| Crystal | Space group | Theory | r2SCAN band gap before spin-orbit correction [eV] |
|---|---|---|---|
| stannite copper magnesium tin selenide | - | DFT-r2SCAN | 0.22 |
| Ba2CF2N2 | P-3m1, #164 | DFT-r2SCAN | 3.83 |